Computed values

| Crystal | Symmetry | Theory | Electronic density of states near the Fermi level (within about 0.2 eV) [states/eV per atom] |
|---|---|---|---|
| tetragonal copper phosphide Cu3P2 | #115 | r2SCAN+SOC | 0.387 |